DFT results

bare Ru(0001), inhibitor layer of acetic acid (bound by AcOH → C2H3O2* + ½ H2), 1.57 nm² cell by rev-vdW-DF2//r2SCAN+rVV10 (remark: r2SCAN+rVV10 missed its lab check on layers' densities and losses; its electronic state is in doubt) => reaction energy per added molecule (from 7.6 to 8.3 per nm²) 0.67 eV
AlN(0001) (initially 0.75 ML NH2 + 0.25 ML NH3 filling the Al top sites) with 9.0 Br atoms per nm² in place of NH2, reaction NH2(surface) + HBr(g) → Br(surface) + NH3(g), periodic surface cell, 1.00 nm² in area by r2SCAN+rVV10 (remark: not checked against measurements; a rebuilt layer, which a real surface needn't reach; the polar slab has an unscreened field) => mean reaction energy (from zero up to this coverage) -0.40 eV, mean reaction energy (from 6.0 per nm² up to this coverage) 0.13 eV
amorphous Ga-Zn-O with Ga:Zn = 1:5, O atom (bonded to 3 Zn; 3.19 Å from the defect) at an O vacancy holding one H (charge -1; as H on metal; the missing O was bonded to 4 Zn; nearest metals Zn at 1.7 Å, Zn at 2.1 Å, Zn at 2.2 Å, Zn at 2.7 Å and Ga at 3.1 Å) by HSE06 on r2SCAN geometries (remark: such values missed their lab check; a learned potential made the glass; it may ionize in a larger cell; metals trap two of the electrons, and in HSE06 such forms are almost never as stable as charge +1) => quadrupole coupling C_Q of ¹⁷O 4.48 MHz
reaction Mo((CH3)3CN)2Cl2* → Mo((CH3)3CN)Cl2* + (CH3)3CN* on Mo(110) by rev-vdW-DF2 (remark: this method puts whole depositions too far uphill; a bond is so stretched that an adsorbate may be little more than its pieces) => reaction energy (each species adsorbed separately) -0.49 eV
wurtzite-type Al0.75Sc0.25N with gallium substituted on 8.33% of the cation sites, (0001) film, equibiaxial strain -2%, one SQS realization, cell contents Al32Sc12Ga4N48 by r2SCAN meta-GGA (remark: not checked against measurements) => longitudinal sound speed along c at open circuit 9.50 km/s
amorphous Al2O3 surface with OH at an areal density of 7.2 nm⁻², N atom (bonded to 2 C and Si, and to Al of the surface) of intact adsorbed SiH3(NEt2), 0.90 nm⁻² coverage by HSE06 ΔSCF on r2SCAN+rVV10 geometries (remark: its lab check passed, but had no case like this; one small patch, and a learned potential made the glass; the surface is metastable, as it has a lower form) => core-level N 1s binding energy (from the vacuum level of the adsorbate-free surface, calibrated to one measured line) 404.90 eV
BH2N(C(CH3)(NCH3))(CH3) adsorbed on Co(0001) by rev-vdW-DF2 (remark: this method missed its lab check on binding energies) => harmonic free energy of adsorption at 10 Pa (200 °C) -0.85 eV, harmonic free energy of adsorption at 10 Pa (300 °C) -0.53 eV, harmonic free energy of adsorption at 10 Pa (400 °C) -0.21 eV
reaction Pt(CH3)3Cp(g) + 1/2 Si2H6(g) → PtSi(s) + CpH(g) + 3/2 C2H4(g) + 5/2 H2(g) by optB88-vdW//rev-vdW-DF2 (remark: this method missed its lab check, putting depositions too far uphill) => electronic reaction energy -1.28 eV, reaction free energy with each gas at 1 bar (200 °C) -3.58 eV, reaction free energy with each gas at 1 bar (300 °C) -3.99 eV, reaction free energy with each gas at 1 bar (400 °C) -4.40 eV
melt-quenched amorphous InGaZnO4 (quench rate 270 K/ps), O atom (bonded to 1 In, 1 Ga and 1 Zn; 2.85 Å from the defect) at an O vacancy holding one H (charge +1; as H on metal; the missing O was bonded to 1 In, 1 Ga and 2 Zn; nearest metals Ga at 1.9 Å, Zn at 2.4 Å, Zn at 2.5 Å, In at 2.8 Å and Ga at 3.3 Å) by r2SCAN meta-GGA (remark: not checked against measurements; a learned potential made the glass; without the cell's charged background, about 0.2 eV higher per unit of positive charge; with the core hole its sign may differ) => initial-state O 1s binding-energy shift (relative to its element's mean in the defect-free film) 0.06 eV, initial-state O 1s binding-energy shift (relative to the same atom without the defect) 0.01 eV
amorphous In-Ga-Zn oxide (In:Ga:Zn = 1:3:6), O atom (neighbours Ga at 1.85 Å (which has 4 O), Ga at 1.87 Å (4 O), Zn at 2.02 Å (5 O); 2.61 Å from the defect) at interstitial H (charge 0; as H on metal; nearest metals Zn at 1.8 Å, Ga at 2.8 Å, Zn at 2.9 Å, Zn at 3.0 Å and Zn at 3.2 Å) by LAK on r2SCAN geometries (remark: a learned potential made the glass; the structure isn't a minimum in HSE06; this form is never the stable one in HSE06) => net s spin on the atom (in its PAW sphere) 0.004 electrons, net p spin on the atom (in its PAW sphere) 0.046 electrons
reaction Ni(tmeda)Cl2* + Al(N(CH3)2)2* → Ni(tmeda)Cl* + Al(N(CH3)2)2Cl* on Al/Ni-terminated NiAl(110), tmeda: tetramethylethylenediamine by RPBE//rev-vdW-DF2 (remark: no saddle was found on the path) => energy of the proposed path's top above the separately adsorbed reactants 0.40 eV
Y in place of Hf at the 180° domain wall on (110) in polar orthorhombic (Pca21) Hf0.5Zr0.5O2, with the tetragonal pattern reversed and the polar layers in register, cations ordered in planes that alternate along c, charge -1, defect at (0, 0, 0) of the non-polar parent's cell, one defect per 74 Å² of wall, wall moving with oxygen crossing the cation plane by LDA on r2SCAN+rVV10 geometries (remark: not checked against measurements; depends on the cell's width) => barrier for the same area of wall without the defect 0.257 eV
dissociation of Al(CH3CH(CH2)CH3)Br* into AlBr* and CH3CH(CH2)CH3* on Al/Sc-terminated Al3Sc(111) by RPBE//rev-vdW-DF2 (remark: this method puts whole depositions too far uphill) => reaction energy (each species adsorbed separately) 0.37 eV
cleavage of the Ge–O bond in GeH3-OH by aqueous HF, associative pathway, 3 additional explicit waters, etchant concentration 1 mol/L by DLPNO-CCSD(T)/CBS//B3LYP-D4 plus ωB97M-V/SMD solvation (remark: this method missed its lab check) => Gibbs energy barrier at 25 °C (largest rise from the reactants or any minimum reached first) 83.9 kJ/mol, log10 of the Eyring rate per bond in s⁻¹ (25 °C, 1 mol/L of etchant) -1.9
the gas-phase dissociative ionization e⁻ + SiF3(OMe) → SiF3 + OCH3⁺ (rearranged) + 2 e⁻ by B2GP-PLYP-D3(BJ)//ωB97X-D3(BJ) (remark: not checked against measurements) => thermochemical threshold energy at 0 K 12.55 eV
pristine RuAl (110) facet, surface Ru atom (bonded to 6 Al and 4 Ru, and to 2 C of the adsorbate; 0.2 Å above the adsorbate-free surface's top heavy atom; one of 2 alike) beside reacted Cr(CO)6 (split into C5CrO5 (on Al and Ru) and CO (on Al and Ru)), 1.00 nm⁻² coverage by r2SCAN ΔSCF on r2SCAN+rVV10 geometries (remark: its lab check passed, but had no case like this; other products may be lower) => core-level Ru 3d5/2 binding-energy shift (relative to the substrate's own line) 0.50 eV, initial-state part of the Ru 3d5/2 shift (relative to the substrate's own line) 0.51 eV, final-state (screening) part of the Ru 3d5/2 shift (relative to the substrate's own line) -0.01 eV